DFT results

r2SCAN with HSE06 band edges predicts that the Si_Al defect in La3AlO6 in Cmc21 (remark: further charges may be stable) has a number of unpaired spins in charge state +1 of 0.00 and a number of unpaired spins in charge state 0 of 1.